Simulation summary

With HSE06 hybrid DFT, we obtain for Bi2CdS4 in C2/m a calculated least direct gap of 2.18 eV. With r2SCAN meta-GGA, we obtain for CuAuS in Cmcm, orthorhombic an energy of formation of -0.14 eV per atom. Calculations on La6Ge2I3Br4 in C2/m, monoclinic with r²SCAN+rVV10 yield a spin polarisation of the current, negative for the minority spin of 0.0 %, a root-mean-square Fermi velocity of 3.40 10⁵ m/s, a lowest plasma frequency of any direction of 0.62 eV, a resistivity times mean free path of 60.8 10⁻¹⁶ Ω m², a resistivity times mean free path, along the best axis of 23.6 10⁻¹⁶ Ω m² and a resistivity times mean free path, along the worst axis of 347.4 10⁻¹⁶ Ω m². When LaCl3 (P63/m) is measured, the static permittivity is 9.66 (hexagonal, single crystal, along c, 293 K, IR reststrahlen reflection fit). With r²SCAN+rVV10, we obtain for hexagonal LaCl3 in P6_3/m, hexagonal a static permittivity of 8.7. With r2SCAN meta-GGA, we obtain for ZrPtGe in Pnma a density of 11.60 g/cm³, an energy above competing phases of 58 meV/atom, a cohesive energy of 6.15 eV/atom and a states at Fermi level of 0.07 per eV per atom. Calculations on BaHSI in P6_3mc, hexagonal with r²SCAN+rVV10, for one domain at 0 K yield a size of the longitudinal piezoelectric coefficient d along c of 8.9 pC/N. Calculations on Li2IrH2 in I4/mmm, tetragonal with r2SCAN meta-GGA yield a net moment of 0.00 μB per atom. With r2SCAN meta-GGA, we obtain for Th4NbMoC4 in Cm, monoclinic a net moment of 0.00 μB per atom. Calculations on La2GeI2 in P-3m1 with r²SCAN+rVV10 yield a density of 5.33 g/cm³ and a cohesive energy of 4.57 eV/atom. With r²SCAN+rVV10, we obtain for PbZrCl2 in P-3m1, trigonal a volume of 24.5 Å³ per atom. With r2SCAN meta-GGA, we obtain for 2H-BaNiO3 a calculated band gap of 1.66 eV. Calculations on TbCo2B2 in I4/mmm, tetragonal with r2SCAN meta-GGA yield a density of 8.41 g/cm³, an energy above competing phases of -46 meV/atom and a states at Fermi level of 0.28 per eV per atom.